{"compound": "MgAl2S4", "space_group": "R-3m", "system": "interstitial Al", "method": "r2SCAN+rVV10 with HSE06 band edges", "remark": "further charges may be stable", "number of unpaired spins in charge state +3": 0.00, "number of unpaired spins in charge state +2": 1, "number of unpaired spins in charge state +1": 0.00}
{"compound": "AgCuInGaTe4", "space_group": "I-4", "system": "substitutional vanadium on the Cu site", "method": "r2SCAN+rVV10 with HSE06 band edges", "number of unpaired spins in charge state +2": 2, "number of unpaired spins in charge state +1": 3, "number of unpaired spins in charge state 0": 4}
{"compound": "K2CdO2", "space_group": "Pbcn", "system": "Cd vacancy", "method": "r2SCAN with HSE06 band edges", "number of unpaired spins in charge state +1": 1, "number of unpaired spins in charge state 0": 0.00, "number of unpaired spins in charge state -1": 1, "number of unpaired spins in charge state -2": 0.00}
{"compound": "Al4SiC4", "space_group": "P6_3mc", "system": "substitutional B on the C site, site 2b at 1/3 2/3 0.21", "method": "r2SCAN with HSE06 band edges", "remark": "further charges may be stable", "number of unpaired spins in charge state 0": 1, "number of unpaired spins in charge state -1": 0.00}
{"compound": "MgTi2O2(PO4)2", "space_group": "P21/c", "system": "Al on Mg's site", "method": "r2SCAN with HSE06 band edges", "remark": "further charges may be stable", "number of unpaired spins in charge state +1": 0.00, "number of unpaired spins in charge state 0": 1}
{"compound": "Li2CdSnS4", "space_group": "Pmn21", "system": "In on Cd's site", "method": "r2SCAN with HSE06 band edges", "remark": "further charges may be stable", "number of unpaired spins in charge state +1": 0.00, "number of unpaired spins in charge state 0": 1}
{"compound": "ordered MgTe0.5Se0.5", "space_group": "P3m1", "system": "substitutional N on the Se site", "method": "r2SCAN+rVV10 with HSE06 band edges", "remark": "further charges may be stable", "number of unpaired spins in charge state 0": 1, "number of unpaired spins in charge state -1": 0.00}
{"compound": "CdCN2", "space_group": "R-3m", "system": "substitutional Ag on the Cd site", "method": "r2SCAN with HSE06 band edges", "remark": "further charges may be stable", "number of unpaired spins in charge state 0": 1, "number of unpaired spins in charge state -1": 0.00}
{"compound": "Ca2TiSnSi2O10", "space_group": "P-1", "system": "substitutional Al on the Sn site", "method": "r2SCAN with HSE06 band edges", "number of unpaired spins in charge state +1": 0.00, "number of unpaired spins in charge state 0": 1, "number of unpaired spins in charge state -1": 0.00}
{"compound": "InP", "system": "substitutional Na on the In site", "method": "r2SCAN+rVV10 with HSE06 band edges", "remark": "further charges may be stable", "number of unpaired spins in charge state -1": 1, "number of unpaired spins in charge state -2": 0.00}
{"compound": "Zn2SiO4-III", "space_group": "Pnma", "system": "N on O's site, site 4c at 0.06 0.25 0.24", "method": "r2SCAN with HSE06 band edges", "number of unpaired spins in charge state +1": 0.00, "number of unpaired spins in charge state 0": 1, "number of unpaired spins in charge state -1": 0.00}
{"compound": "Ba(NO3)Cl", "space_group": "Pnma", "system": "interstitial O", "method": "r2SCAN with HSE06 band edges", "remark": "further charges may be stable", "number of unpaired spins in charge state +2": 0.00, "number of unpaired spins in charge state +1": 1, "number of unpaired spins in charge state 0": 0.00, "number of unpaired spins in charge state -2": 0.00}